Calculated properties

Crystal & Space group & System & Theory & Remark & Result \\
\hline
bare Rh(111) & - & N atom (bonded to H and 2 C, and to Rh of the surface) of intact adsorbed pyrrole, coverage 1.01 per nm² & r2SCAN ΔSCF on r2SCAN+rVV10 geometries & not checked against measurements & core-level N 1s binding-energy shift (relative to N bonded to H and 2 C in gaseous pyrrole, after adding the adsorbate-free surface's work function) -0.83 eV; initial-state part of the N 1s shift (relative to N bonded to H and 2 C in gaseous pyrrole, after adding the adsorbate-free surface's work function) 2.25 eV; final-state (screening) part of the N 1s shift (relative to N bonded to H and 2 C in gaseous pyrrole, after adding the adsorbate-free surface's work function) -3.08 eV \\
H interstitial in a stack of monoclinic HfO₂(010) between two TiN(001) electrodes with 3.7 more O per nm² & - & 2.7 angstrom beneath interface no. 1 within the electrode, 9.4×10¹³ per square centimetre & LAK & one site in one model & Bader charge of the H atom 0.18 e \\
amorphous In-Ga mixed oxide with a molar In-to-Ga ratio of 1:1 & - & O atom (bonded to 2 In and 1 Ga; to 3 In and 1 Ga without the defect; 2.29 Å from the defect) at an O vacancy holding one H (charge +1; as H on metal; the missing O was bonded to 3 In; nearest metals In at 2.0 Å, In at 2.2 Å, In at 2.5 Å, Ga at 3.4 Å and In at 3.4 Å) & r²SCAN & not checked against measurements; a learned potential made the glass; without the cell's charged background, about 0.2 eV higher per unit of positive charge; with the core hole its sign may differ & initial-state O 1s binding-energy shift (relative to its element's mean in the defect-free film) 0.17 eV; initial-state O 1s binding-energy shift (relative to the same atom without the defect) 0.23 eV \\
amorphous 2:1:1 indium-gallium-zinc oxide & - & Zn atom (bonded to 4 O at 1.89 to 2.25 Å), pristine structure from quench run 7 & HSE06 on r2SCAN geometries & such values missed their lab check; a learned potential made the glass & quadrupole coupling C_Q of ⁶⁷Zn -35.9 MHz \\
surface reaction CH₂CCH_ads → CH₂CC_ads + H_ads on IrAl(110), Al/Ir termination & - & - & harmonic transition-state theory on r2SCAN+rVV10//rev-vdW-DF2 & the same calculation in rev-vdW-DF2 missed its lab check on barriers; a much lower path may exist & log10 of the forward rate constant in s⁻¹ (200 °C) -2.2; log10 of the forward rate constant in s⁻¹ (300 °C) 0.6; log10 of the forward rate constant in s⁻¹ (400 °C) 2.6; log10 of the backward rate constant in s⁻¹ (300 °C, per site at unit coverages) 3.3 \\
atomic H adsorbed on α-cristobalite SiO2(101) with 4.9 Si-CH3 per nm² & - & θ = 0.61 nm⁻² & r2SCAN+rVV10 & not checked against measurements; at best metastable, as a reacted form is lower in r2SCAN+rVV10 & adsorption energy (negative if bound) -0.10 eV; adsorption energy (against half a free H2 molecule) 2.23 eV \\
isolated neutral Sc–As atom pair & - & minimum-energy electronic state among those found & scalar-relativistic r2SCAN & - & highest occupied orbital energy (0.25 Å apart) -5.72 eV; highest occupied orbital energy (0.3 Å apart) -4.92 eV; highest occupied orbital energy (0.35 Å apart) -4.70 eV; highest occupied orbital energy (0.4 Å apart) -5.01 eV; highest occupied orbital energy (0.45 Å apart) -4.81 eV; highest occupied orbital energy (0.5 Å apart) -3.96 eV \\
amorphous carbon hydrogenated to 36 at.% H (model composition C₉₆H₅₄) & - & one NH3 molecule, bottleneck of a single cell, C21 ring, center 1.25 Å from nearest unperturbed host atom, min. contact H–H 1.65 Å & PBE0-D3(BJ) on r2SCAN+rVV10 geometries & not checked against measurements; the glass is a bond-switching model; for the intact gas, which may also react with the glass & barrier to permeation (highest point of the easiest path through the glass, relative to the free gas) 1.27 eV; barrier to diffusion (highest point of the easiest path through the glass, relative to the lowest site) 1.78 eV \\
gaseous Mo(NtBu)(OH)2 & - & name: (tert-butylimido)dihydroxomolybdenum & ωB97M-V without VV10//ωB97X-D3(BJ) & not checked against measurements; a ground state's spin is unsure & mean static electronic polarizability 17.0 Å³ \\
O at an interstitial site in amorphous In-Ga-Zn oxide (In:Ga:Zn = 1:3:6 at. ratio) & - & where at net charge 0 the defect is a peroxide dumbbell, its two O ends bound to Zn at 1.92/1.95/2.24 Å and 1.98/2.10 Å respectively & DD-PBE0 & a learned potential made the glass; not checked against measurements, and a related check on crystals missed; a single hole may be bound too weakly; one site in one model; includes a lasting rearrangement of the glass & effective correlation energy U -1.01 eV \\
gaseous BMeI & - & name: iodo(methyl)boron & binary-encounter-Bethe (BEB) theory on Hartree-Fock orbitals with an ωB97M-V threshold & not checked against measurements & electron-impact ionization rate coefficient (Maxwellian electrons, kT = 2 eV) 6.4e-16 m³/s; electron-impact ionization rate coefficient (Maxwellian electrons, kT = 3 eV) 3.9e-15 m³/s; electron-impact ionization rate coefficient (Maxwellian electrons, kT = 5 eV) 2e-14 m³/s; electron-impact ionization rate coefficient (Maxwellian electrons, kT = 10 eV) 8.8e-14 m³/s \\
a shorted capacitor of polar (Pca21) Hf0.5Zr0.5O2 (001) between O-ended IrO2(100) electrodes & - & 8 cation planes thick, ordered alloy, rutile IrO2 strained to fit the film, abrupt single-domain model, polarization counted from cubic fluorite & PBEsol with a finer k-mesh on r2SCAN+rVV10 geometries & the same calculation in HSE06 missed its lab check; the film became distorted at an interface & electron barrier (interface that the polarization points away from) 3.05 eV; electron barrier (interface that the polarization points toward) 1.44 eV; hole barrier (interface that the polarization points away from) 0.97 eV; hole barrier (interface that the polarization points toward) 2.59 eV \\
gas-phase ion-pair formation e⁻ + TeH(tBu) → TeH⁻ + tBu⁺ + e⁻ & - & - & CCSD(T)//ωB97X-D3(BJ) & not checked against measurements & thermochemical threshold energy at 0 K 6.83 eV \\
a-HfO₂-coated a-SiO₂ & - & O atom (bonded to 3 Hf at 2.00 to 2.65 Å; 3.8 Å from the defect's centre; 4.2 Å into the amorphous HfO2 from the interface) at a regular Hf atom (as a self-trapping site) (charge -2; 2.0 Å into the amorphous HfO2 from the interface) in a stack & HSE & one small model of the interface; includes a wider rearrangement of the stack & intrinsic-atomic-orbital (IAO) charge of O (ground state) -0.79 e \\
gallium phosphide & F4̄3m & (110) antiphase boundary, offset in-plane from the ideal structure, biaxially tensile-strained by 2% parallel to the plane & PBEsol on r2SCAN geometries & not checked against measurements & fault energy 473 mJ/m² \\
amorphous In-Zn mixed oxide with a molar In-to-Zn ratio of 1:3 & - & O atom (bonded to 2 In and 2 Zn; 2.91 Å from the defect) at an O vacancy holding one H (charge +1; as H on metal; the missing O was bonded to 2 In and 2 Zn; nearest metals Zn at 1.8 Å, Zn at 2.3 Å, In at 2.5 Å, In at 2.6 Å and Zn at 2.8 Å) & LAK on r2SCAN geometries & such values missed their lab check; a learned potential made the glass & quadrupole coupling C_Q of ¹⁷O -3.40 MHz \\
diamond cubic silicon & Fd3̄m & Sn_Si-Nᵢ pair, charge +1, Cs symmetry, local vibrational mode: the 3rd highest of 3, mostly of atoms other than the defect's N & r²SCAN & the structure may be metastable in r2SCAN & isotope shift of the harmonic wavenumber (¹⁵N in place of ¹⁴N at the defect's N) -0.4 cm-1 \\
layered hexagonal phase of Zn₀.₆₇Mg₀.₃₃O with tin on 2.08% of the cation sites and a compensating cation-vacancy concentration of 2.08% of those sites, constrained to stay flat & - & σ = 0, single SQS configuration, Zn₃₀Mg₁₆SnO₄₈ & DFT-LDA & not checked against measurements & energy relative to the wurtzite phase 19.9 meV per formula unit \\
amorphous In-Ga-Zn oxide (In:Ga:Zn = 5:1:3) & - & O atom (bonded to 2 In and 2 Zn; 3.04 Å from the defect) at an O vacancy (charge 0; the missing O was bonded to 2 In and 2 Zn; nearest metals Zn at 1.7 Å, Zn at 1.8 Å, In at 2.4 Å, In at 2.7 Å and Zn at 2.7 Å) & r²SCAN & not checked against measurements; a learned potential made the glass; with the core hole its sign may differ & initial-state O 1s binding-energy shift (relative to its element's mean in the defect-free film) 0.48 eV; initial-state O 1s binding-energy shift (relative to the same atom without the defect) 0.12 eV \\
Cl-transfer step from adsorbed Al(CH₃)₂Cl to the Mo(321) surface, Al(CH₃)₂Cl* → Al(CH₃)₂* + Cl* & - & - & RPBE//rev-vdW-DF2 & it probably has a faster way to split; no saddle, as the path falls straight to the products; the top lies below the separated reactants or products & energy of the proposed path's top above the adsorbed reactant -0.20 eV; energy of the proposed path's top relative to the gas-phase reactant -1.60 eV \\
reduced-density amorphous InGaZnO₄ (ρ = 4.75 g cm⁻³) & - & O atom (of a hydroxyl; neighbours In at 2.06 Å (which has 4 O), In at 2.30 Å (5 O); H at 0.968 Å; 0.97 Å from the defect) at interstitial H (charge +1; as a hydroxyl; nearest metals In at 2.6 Å, In at 2.6 Å, Zn at 3.7 Å, Zn at 3.7 Å and Zn at 3.8 Å), broadening width 1 eV, energies corrected to reproduce the experimental peak in ZnO & r2SCAN with a full core hole & such values missed their lab check; a learned potential made the glass & onset of the O K-edge absorption (where the cross-section reaches 0.25 Mb) 532.27 eV; centroid of the O K-edge absorption (over 528 to 548 eV) 539.20 eV; peak energy of the O K-edge absorption (1st of 3 peaks) 535.3 eV; peak energy of the O K-edge absorption (2nd of 3 peaks) 539.9 eV; peak energy of the O K-edge absorption (3rd of 3 peaks) 547.1 eV \\
nickel monosilicide & Pnma & unsupported 0.67-nm-thick nanosheet with (010) faces, made, 4 ML thick & RPBE on rescaled r2SCAN geometries & this method missed its lab check on elements' work functions & work function 4.63 eV \\
dissociative electron attachment to gas-phase CO(OH)₂ yielding HOCO₂⁻ + H & - & parent molecule: carbonic acid & ωB97M-V//ωB97X-D3(BJ) & not checked against measurements & thermochemical threshold energy at 0 K 1.04 eV \\
AlClF(ads) → AlF(ads) + Cl(ads) on Al-terminated Al₃Ti(110) & - & - & r2SCAN+rVV10//rev-vdW-DF2 & this method puts whole depositions too far uphill & reaction energy (each species adsorbed separately) 0.52 eV \\